Computed values

Formula; Space group; Method; Density of states within about 0.4 eV of the Fermi level [states/eV per atom]
Hf3AlN; Cmcm, No. 63; revPBE; 0.494